Computed values

At the DFT (r2SCAN) level, Ta₂AuAl₃ [P6₃/mmc] shows a 5d-projected local density of states at the Fermi level per eV per tantalum atom of 0.44, a 5d-projected local density of states at the Fermi level per eV per gold atom of 0.056 and a 3p-projected local density of states at the Fermi level per eV per aluminum atom of 0.069.
At the DFT (r2SCAN) level, K₂YNb₅O₁₅ [Cmmm] shows a ΔE(VB1–VB2) of 0.01 eV.
At the DFT (r2SCAN) level, Hf₄Ru₃Rh [Pmmm] shows a worst-axis resistivity scaling figure of merit ρ0 × λ of 16.1 ×10⁻¹⁶ Ω m².
According to DFT (r2SCAN), Ca₃InP₃ [Pnma] has an elastic modulus c11 of 82.6 GPa, an elastic modulus c12 of 32.7 GPa, an elastic modulus c13 of 31.0 GPa, an elastic modulus c22 of 121 GPa, an elastic modulus c23 of 34.7 GPa and an elastic modulus c33 of 75.9 GPa.
According to r2SCAN+U+rVV10, CuIBr [P2₁/c] has a 3d-projected local density of states at the Fermi level per eV per copper atom of 0.69, a 5p-projected local density of states at the Fermi level per eV per iodine atom of 0.41 and a 4p-projected local density of states at the Fermi level per eV per bromine atom of 0.79.
According to DFT (r2SCAN), La2Cu4AlSi3 [P-4m2] has a magnitude of e²qQ/h at the Al site of 10.5 MHz and a highest-frequency Al NQR line of 3.14 MHz.
According to DFT (r2SCAN), Ti₃Mo₃Ga₂ [Pmm2] has a magnetic moment per atom of 0.00 μ_B/atom.
According to DFT (r2SCAN), Eu6TeO12 [R-3] has a mean atomic volume of 14.4 Å3/atom.